First-principles data

[r2SCAN+U] CaMoF6 [R-3]: formation energy = -3.31 eV atom⁻¹
[r²SCAN] YFeGeSi [Cmcm]: formation energy = -0.58 eV atom⁻¹
[r²SCAN] Ti5Ga4 [P63/mcm]: formation energy = -0.50 eV atom⁻¹
[r²SCAN] Y3CoRuSi3 [Cmc2_1]: formation energy = -0.81 eV atom⁻¹
[r²SCAN] Li2NiF4 [Imma]: formation energy = -2.77 eV atom⁻¹
[HSE06+D3] K2PbO2 [Cm]: formation energy = -1.27 eV atom⁻¹
[r2SCAN+rVV10] BaH2BO3(OH) [P2_1]: formation energy = -2.06 eV atom⁻¹
[r2SCAN+rVV10] Na3TeF7 [Cm]: formation energy = -2.66 eV atom⁻¹